## BeZn₂Se₃ [No. 36]
r²SCAN+rVV10 results
magnetic moment per atom: 0.00 Bohr magnetons per atom

## Pd4CuH2 [C2/m]
r²SCAN results
magnetic moment per atom: 0.00 Bohr magnetons per atom

## CoCrO3 [R-3]
r²SCAN results
magnetic moment per atom: 0.00 Bohr magnetons per atom

## CdGa2SnAs4 [I-4]
r²SCAN+rVV10 results
magnetic moment per atom: 0.00 Bohr magnetons per atom